Task: estimate the PBEsol result for PoGa2S4 (I4/m, no. 87).
Answer: formation energy -0.52 eV/atom